With r²SCAN+rVV10, we obtain for the reaction NH* → N* + H* (decomposition of an adsorbed fragment; the group's H moves to a surface Ge atom that is two bonds from its site) bridging the two atoms of one dimer (Ge and Ge) on otherwise clean Ge(001)-2×1 (2.56 nm² cell) (remark: not checked against measurements; a state with two lone dangling bonds may have a lower, spin-polarized form; other bonds change too; the surface rearranged as it relaxed) a reaction energy of 0.59 eV.
With r²SCAN+rVV10//rev-vdW-DF2, we obtain for the dissociation of adsorbed CH3CCHC(CH2)O into adsorbed CH2CCHC(CH2)O and H on Ni/Si-terminated NiSi(010) (b < a < c setting) (remark: not checked against measurements) a reaction energy (each species adsorbed separately) of -0.01 eV.